{"compound": "Li4C2PN3", "space_group": "Amm2, #38", "system": "+2.4% [001] uniaxial strain, lateral dimensions fixed", "method": "HSE06@PBE", "computed minimum direct band gap [eV]": 3.099}
{"compound": "ZnGa2Se4", "space_group": "Ama2, #40", "system": "+1% (001) biaxial strain", "method": "HSE06@PBE", "computed bandgap energy [eV]": 1.67, "experiment": "unstrained ZnGa2Se4 (phase not stated): band gap = 2.2 eV (298 K, approximate)"}
{"compound": "ordered Hg0.25Zn0.75S", "space_group": "P-4m2, #115", "method": "DFT (PBE)", "computed minimum direct band gap [eV]": 1.211}
{"compound": "ordered NiSi0.75Ge0.25", "space_group": "Pm, #6", "system": "-1.5% (010) biaxial strain", "method": "GFN1-xTB (tight binding)", "remark": "doubtful: it relaxed to a cell whose proportions differ from the given one's by over 8%", "atomic volume [Å^3/atom]": 13.7}
{"compound": "RuCo3GeSi3", "space_group": "R3, #146", "system": "+1.5% (0001) biaxial strain", "method": "r2SCAN meta-GGA", "near-Fermi-level density of states (DOS, window half-width ≈ 0.2 eV) [states/eV per atom]": 0.514, "spin polarisation near the Fermi level [%]": -55.14, "maximum spin magnetic moment on a single atom [Bohr magnetons]": 0.507}
{"compound": "CrFeCo2N4", "space_group": "Cm, #8", "system": "-1.5% (001) biaxial strain", "method": "DFT-LDA", "computed bandgap energy [eV]": 0.00}
{"compound": "Ba2ScTaO6", "space_group": "P4/mmm, #123", "system": "-3.6% (001) biaxial strain", "method": "r2SCAN meta-GGA", "E_strained − E_unstrained [meV per atom]": 47.09, "average in-plane stress (tensile positive) [GPa]": -16.06}
{"compound": "ordered Hf1.5Zr1.5C2", "space_group": "P3m1, #156", "method": "MACE-MPA-0 (machine-learned potential)", "softest optical mode frequency at q = 0 (negative if unstable) [cm⁻¹]": -31.89}
{"compound": "AgPb", "space_group": "Pm-3m, #221", "method": "r2SCAN meta-GGA", "near-Fermi-level density of states (DOS, window half-width ≈ 0.2 eV) [states/eV per atom]": 0.332, "Fermi velocity averaged over the Fermi surface [10⁵ m/s]": 11.81, "arithmetic mean of the Voigt and Reuss shear moduli [GPa]": 6.20, "Young's modulus E in the Hill approximation [GPa]": 17.98, "single-crystal elastic constant C11 [GPa]": 64.60, "single-crystal elastic constant C12 [GPa]": 59.45}
{"compound": "CrV3O6F2", "space_group": "Amm2, #38", "method": "PBE+U", "atomic volume [Å^3/atom]": 11.0}
{"compound": "Sn2Pb5Si", "space_group": "R3m, #160", "method": "PW91", "atomic volume [Å^3/atom]": 39.4}
{"compound": "K2BaSnO4", "space_group": "C2/m", "system": "+2.4% biaxial strain in the (100) plane", "method": "DFT (PBEsol)", "unit-cell edge length a [angstrom]": 12.25, "lattice constant b [angstrom]": 3.529, "unit cell dimension c [angstrom]": 6.638, "ρ_calc [g/cm3]": 4.651, "average nearest-neighbour interatomic distance [angstrom]": 2.318, "shortest bond length from Sn to its first coordination sphere [angstrom]": 2.058}